DFT results

When GaIn₄P₂Sb₃ (No. 8) is calculated with DFT-r2SCAN, the average distance from In to its 4 nearest neighbors is 2.722 Å and the average distance from Ga to its 4 nearest neighbors is 2.583 Å.
When Ag₃Au (No. 166) is calculated with DFT-PBEsol, the atomic volume is 16.7 Å³/atom.